Calculated properties

With ωB97M-V//r²SCAN+rVV10, we obtain for the etch step (*Si)GeF3 + F2(g) → *SiF + GeF4(g) (F2 breaking the last Ge-Si back bond; once the site has reacted with 2 F2; Ge in place of the reacting Si atom) on Si(100)-(2×1) passivated with one F per dimer atom (two per dimer) (A = 1.18 nm² per surface cell) (remark: not checked against measurements) a reactant adsorption energy before reaction (negative means binding) of -0.09 eV and an energy of the separated products relative to the separated reactants of -6.20 eV.
Calculations on the etch step (*O)SiF3 + HF(g) → *OH + SiF4(g) (HF breaking the last Si-O back bond; once the site has reacted with 1 HF) on amorphous SiO2 surface with 4.1 OH nm⁻² (1.45 nm² cell, Si site starting with 1.56, 1.57 and 1.57 Å bonds to F and one 1.59 Å bond to O) with r²SCAN+rVV10 (remark: not checked against measurements; one patch of a glass that a learned potential made; one site of one small amorphous model; the surface is metastable, as it has a lower form) yield a reactant adsorption energy before reaction (negative means binding) of -0.77 eV, an energy of the separated products relative to the separated reactants of -0.03 eV, a minimum ΔE_rxn over the sites sampled (separated reactants → separated products) of -0.16 eV, an E(adsorbed products) − E(separated reactants) of -0.44 eV and a desorption energy of the gaseous reaction product of 0.40 eV.
With r²SCAN+rVV10, we obtain for the reaction NH3(g) → NH2* + H* (dissociative adsorption) at two neighbouring atoms of a step's edge (bare Si and bare Si) on otherwise hydrogen-terminated 4H-SiC(000-1) surface with steps one bilayer high (lateral cell area of 2.62 nm²) (remark: not checked against measurements; a structure isn't fully relaxed; its electronic state is in doubt) a reactant adsorption energy (negative if bound) of -1.16 eV and a product energy referenced to the separated reactants of -3.50 eV.
Calculations on the reaction Si2H6(g) → SiH3* + SiH3* (dissociative adsorption) at the two atoms of one dimer (bare Si and bare Si) on otherwise H-covered Si0.5Ge0.5(001)-2×1 (2.46 nm² cell) with r²SCAN+rVV10 (remark: not checked against measurements; one random arrangement of the alloy) yield a reactant adsorption energy (negative if bound) of -0.43 eV and a product energy referenced to the separated reactants of -2.64 eV.
Calculations on the etch step (*Ge)3GeH + CF2(g) → (*Ge)2GeH-CF2-*Ge (CF2 inserting into the Ge-Ge back bond) on H/Ge(111) at a coverage of one H on every top-layer Ge atom (1.25 nm² slab model) with RPBE//r²SCAN+rVV10 (remark: not checked against measurements) yield an E_ads of the reactant (negative if bound) of 0.11 eV and a relative energy of the product (separated reactants = 0) of -0.07 eV.
Calculations on the ligand transfer F* + TiCl4 → Cl* + TiFCl3, which hands Cl to a top Al atom (originally bonded to 2 O and 2 F) on amorphous Al2O3 with 7.2 F per nm² (1.11 nm² cell) with ωB97M-V//r²SCAN+rVV10 (remark: not checked against measurements; one patch of a glass that a learned potential made; the surface is metastable, as it has a lower form) yield a reactant adsorption energy before reaction (negative means binding) of -1.02 eV, an energy of the separated products relative to the separated reactants of -0.03 eV, an E(adsorbed products) − E(separated reactants) of -0.96 eV and a desorption energy of the gaseous reaction product of 0.93 eV.
Calculations on the reaction N-GaMe2* + NH3 → N-GaMe(NH2)* + CH4 (co-reactant's ligand exchange; following N-H* + GaMe3 → N-GaMe2* + CH4; the grafted Ga is bonded to one N and one NH2 of the surface) on NH2- and H-covered GaN(10-10), each outermost Ga bearing one NH2 and each outermost N one H (lateral cell area of 0.99 nm²) with RPBE//r²SCAN+rVV10 (remark: not checked against measurements) yield a reactant adsorption energy (negative if bound) of -0.08 eV, a reaction energy with both reactants and products at infinite separation of -0.54 eV, a reaction energy for the lowest-energy site found, between separated reactants and separated products of -0.71 eV, a reaction energy excluding product desorption (separated reactants to adsorbed products) of -0.36 eV and an energy cost of desorbing the gaseous product from the surface of -0.18 eV.
Calculations on the etch step (*N)2(*NH)SiH + H2O(g) → (*N)2SiH(OH)···*NH2 (H2O adding across the Si-N back bond (to *NH)) on β-Si3N4(0001) with 6.0 NH2 and 6.0 NH per nm² (1.50 nm² cell) with HSE06-D3(BJ)//r²SCAN+rVV10 (remark: not checked against measurements) yield an E_ads of the reactant (negative if bound) of -0.42 eV and a relative energy of the product (separated reactants = 0) of 0.51 eV.
Calculations on the etch step *Hf + *OH + HCl(g) → *Hf-Cl + H2O(g) (HCl turning OH into H2O; once the site has reacted with 1 HCl) on bare monoclinic HfO2(-111) (1.31 nm² cell) with rev-vdW-DF2//r²SCAN+rVV10 (remark: not checked against measurements) yield a reactant adsorption energy before reaction (negative means binding) of -0.45 eV and an E(adsorbed products) − E(separated reactants) of -0.72 eV.
Calculations on the etch step *PH + HBr(g) → Br (on 2 In) + *PH-H (HBr splitting its H-Br bond) on InP(100)-(2×2), ending in P dimers with one H each (1.39 nm² cell) with rev-vdW-DF2//r²SCAN+rVV10 (remark: not checked against measurements) yield a reactant adsorption energy before reaction (negative means binding) of -0.42 eV and an energy of reaction, separated reactants to product of -1.18 eV.
Calculations on the etch step *Zr + *OH + HF(g) → *Zr-F + H2O(g) (HF turning OH into H2O; once the site has reacted with 1 HF) on bare monoclinic ZrO2(-111) (1.33 nm² cell) with ωB97M-V//r²SCAN+rVV10 (remark: not checked against measurements; other bonds change too) yield a reactant adsorption energy before reaction (negative means binding) of -0.79 eV.
Calculations on the reaction AsH3(g) → AsH2* + H* (dissociative adsorption; AsH2 goes to the Ga atom and H to the Si atom) at the two atoms of one dimer (bare Si and bare Ga) on bare Si(001)-2×1 surface (lateral cell area of 2.36 nm²) with r²SCAN+rVV10 (remark: not checked against measurements; the adsorbed state is at another site) yield a reactant adsorption energy (negative if bound) of -0.92 eV.